Simulation summary

SiCl3I* dissociation into SiCl3* + I* on ScSi(010) (Sc/Si termination, c < a < b setting); harmonic transition-state theory on optB88-vdW//rev-vdW-DF2 (remark: the same calculation in rev-vdW-DF2 missed its lab check on barriers; the program warned about an electronic state; it probably has a faster way to split; no saddle, as the path falls straight to the products; a reactant or product has no intact minimum); log10 of the reverse rate constant in s⁻¹ at 300 °C, per site at unit coverages 2.8
reaction Al(C2H5)2(Cp)* → Al(C2H5)2* + (Cp)* on Al-terminated Al3Ta(110); harmonic transition-state theory on RPBE//rev-vdW-DF2; log10 of the reverse rate constant in s⁻¹ at 300 °C, per site at unit coverages 4.9; log10 of the reactive sticking probability at 300 °C -9.6